DFT results

Within PBE+D3(BJ), SnSeTe (space group R3m, no. 160) (remark: without LO-TO splitting) is found to have a maximum zone-center phonon frequency (no LO-TO splitting) of 169 cm^-1. Zr3SiO8 (space group P-43m, no. 215) (+3.6% uniaxial strain along [110]) was studied in r2SCAN (remark: doubtful), where its mh* (harmonic average over directions) equals 2.827 m_e.